{"compound": "adsorbate-free Ta(110) surface", "system": "ordered monolayer of the alcohol C12H26O (R-OH → RO* + ½ H2, R = dodecyl), 5.21 molecules per nm², 2 per cell", "method": "r2SCAN+rVV10 on rev-vdW-DF2 geometries", "remark": "not checked against measurements", "reaction energy per molecule relative to the uncoated surface and gas-phase molecules (negative = favorable) [eV]": -3.24, "surface work function prior to functionalisation [eV]": 5.00}
{"compound": "adsorbate-free Re(0001) surface", "system": "ordered monolayer of the carboxylic acid C19H38O2 (R-COOH → RCOO* + ½ H2, R = octadecyl), 3.81 molecules per nm², 1 per cell", "method": "r2SCAN+rVV10 on rev-vdW-DF2 geometries", "remark": "not checked against measurements", "reaction energy per molecule relative to the uncoated surface and gas-phase molecules (negative = favorable) [eV]": -3.03, "surface work function prior to functionalisation [eV]": 5.18}
{"compound": "adsorbate-free Ir(111) surface", "system": "ordered monolayer of the phosphonic acid C11H23O3P (R-PO(OH)2 → RPO3H* + ½ H2, R = undec-10-enyl), 3.93 molecules per nm², 1 per cell", "method": "rev-vdW-DF2", "remark": "not checked against measurements; a thicker slab probably binds a little more strongly", "reaction energy per molecule relative to the uncoated surface and gas-phase molecules (negative = favorable) [eV]": -2.08, "monolayer formation energy per unit area from the uncoated surface and the gas (negative if favourable) [eV/nm²]": -8.2}
{"compound": "uncoated MgO(100) substrate", "system": "ordered monolayer of the phosphonic acid C8H19O3P (R-PO(OH)2 → RPO3H* + H*, R = octyl, H* on a surface anion), 3.25 molecules per nm², 2 per cell", "method": "optB88-vdW on rev-vdW-DF2 geometries", "remark": "not checked against measurements", "reaction energy per molecule relative to the uncoated surface and gas-phase molecules (negative = favorable) [eV]": -3.22}
{"compound": "bare Ni(111)", "system": "ordered monolayer of the phosphonic acid C11H26NO3P (R-PO(OH)2 → RPO3H* + ½ H2, R = 11-aminoundecyl), 3.85 molecules per nm², 1 per cell", "method": "BEEF-vdW on rev-vdW-DF2 geometries", "remark": "not checked against measurements", "reaction energy per molecule relative to the uncoated surface and gas-phase molecules (negative = favorable) [eV]": -1.65, "surface work function prior to functionalisation [eV]": 5.28}
{"compound": "uncovered (110) surface of TiO2 with the rutile structure", "system": "ordered monolayer of the alcohol C18H38O (R-OH → RO* + H*, R = octadecyl, H* on a surface anion), 2.61 molecules per nm², 1 per cell", "method": "BEEF-vdW on rev-vdW-DF2 geometries", "remark": "not checked against measurements; sensitive to the slab's thickness", "reaction energy per molecule relative to the uncoated surface and gas-phase molecules (negative = favorable) [eV]": -1.99}
{"compound": "adsorbate-free Cu(100) surface", "system": "ordered monolayer of C6H6O (R-OH → RO* + ½ H2, R = phenyl), 4.51 molecules per nm², 2 per cell", "method": "optB88-vdW on rev-vdW-DF2 geometries", "remark": "not checked against measurements", "reaction energy per molecule relative to the uncoated surface and gas-phase molecules (negative = favorable) [eV]": -0.96}
{"compound": "bare (0001) surface of θ-TaN ending in an Ta layer", "system": "ordered monolayer of the thiol C10H5F17S (R-SH → RS* + ½ H2, R = 1H,1H,2H,2H-perfluorodecyl), 2.69 molecules per nm², 1 per cell", "method": "r2SCAN+rVV10 on rev-vdW-DF2 geometries", "remark": "not checked against measurements; the uncoated surface has a lower, rebuilt form", "reaction energy per molecule relative to the uncoated surface and gas-phase molecules (negative = favorable) [eV]": -4.09}
{"compound": "diamond(111), with one H on each top C atom", "system": "ordered monolayer of the alkyne C10H18 (C-H* + R-C≡CH → C-CH=CHR*, R = octyl), 5.21 molecules per nm², 2 per cell", "method": "BEEF-vdW on rev-vdW-DF2 geometries", "remark": "not checked against measurements", "reaction energy per molecule relative to the uncoated surface and gas-phase molecules (negative = favorable) [eV]": -1.35}
{"compound": "adsorbate-free Co(0001) surface", "system": "ordered monolayer of the thiol C11H25NS (R-SH → RS* + ½ H2, R = 11-aminoundecyl), 3.81 molecules per nm², 1 per cell", "method": "optB88-vdW on rev-vdW-DF2 geometries", "remark": "not checked against measurements", "reaction energy per molecule relative to the uncoated surface and gas-phase molecules (negative = favorable) [eV]": -2.98}
{"compound": "clean β-Mo2N-structure W2N(001), tetragonal phase", "system": "ordered monolayer of the amine C8H19N (R-NH2 → RNH2*, R = octyl), 5.46 molecules per nm², 1 per cell", "method": "rev-vdW-DF2", "remark": "not checked against measurements; the uncoated surface has a lower, rebuilt form", "reaction energy per molecule relative to the uncoated surface and gas-phase molecules (negative = favorable) [eV]": -1.87, "monolayer formation energy per unit area from the uncoated surface and the gas (negative if favourable) [eV/nm²]": -10.2}
{"compound": "unpassivated (010) face of β-Ga2O3", "system": "ordered monolayer of the thiol C18H38S (R-SH → RS* + H*, R = octadecyl, H* on a surface anion), 1.46 molecules per nm², 1 per cell", "method": "optB88-vdW on rev-vdW-DF2 geometries", "remark": "not checked against measurements; the uncoated surface has a lower, rebuilt form; includes a rearrangement of the surface", "reaction energy per molecule relative to the uncoated surface and gas-phase molecules (negative = favorable) [eV]": -4.83}
{"compound": "bare Rh(111)", "system": "ordered monolayer of the phosphonic acid C12H11O3P (R-PO(OH)2 → RPO3H* + ½ H2, R = biphenyl-4-yl), 4.6 molecules per nm², 2 per cell", "method": "optB88-vdW on rev-vdW-DF2 geometries", "remark": "not checked against measurements", "reaction energy per molecule relative to the uncoated surface and gas-phase molecules (negative = favorable) [eV]": -2.42}
{"compound": "uncovered (110) surface of SnO2 with the rutile structure", "system": "ordered monolayer of the amine C18H39N (R-NH2 → RNH2*, R = octadecyl), 2.33 molecules per nm², 1 per cell", "method": "r2SCAN+rVV10 on rev-vdW-DF2 geometries", "remark": "not checked against measurements; sensitive to the slab's thickness", "reaction energy per molecule relative to the uncoated surface and gas-phase molecules (negative = favorable) [eV]": -3.66}
{"compound": "adsorbate-free Au(111) surface", "system": "ordered monolayer of the carboxylic acid C11H5F17O2 (R-COOH → RCOO* + ½ H2, R = 1H,1H,2H,2H-perfluorodecyl), 3.43 molecules per nm², 1 per cell", "method": "rev-vdW-DF2", "remark": "not checked against measurements; without the herringbone reconstruction", "reaction energy per molecule relative to the uncoated surface and gas-phase molecules (negative = favorable) [eV]": -0.40, "monolayer formation energy per unit area from the uncoated surface and the gas (negative if favourable) [eV/nm²]": -1.4, "surface work function prior to functionalisation [eV]": 5.47}
{"compound": "bare wurtzite ZnO(10-10)", "system": "ordered monolayer of the carboxylic acid C7HF5O2 (R-COOH → RCOO* + H*, R = pentafluorophenyl, H* on a surface anion), 3.98 molecules per nm², 2 per cell", "method": "rev-vdW-DF2", "remark": "not checked against measurements", "reaction energy per molecule relative to the uncoated surface and gas-phase molecules (negative = favorable) [eV]": -2.52, "monolayer formation energy per unit area from the uncoated surface and the gas (negative if favourable) [eV/nm²]": -10.0}